NaPS (P21/m) by HSE (remark: doubtful: it includes the strain energy of another functional's geometry) -> formation energy -0.64 eV atom⁻¹
Rb3Tl2InO6 (C2/m) by GGA-PBEsol (remark: without LO-TO splitting) -> highest Γ-point phonon frequency 436 1/cm
RbSbO2 (C2/c) by GGA-PBEsol (remark: without LO-TO splitting) -> highest Γ-point phonon frequency 604 1/cm
D022 VNi3 (I4/mmm, no. 139), +1.5% (001) biaxial strain by MEAM (force field) (remark: without LO-TO splitting) -> highest Γ-point phonon frequency 411 1/cm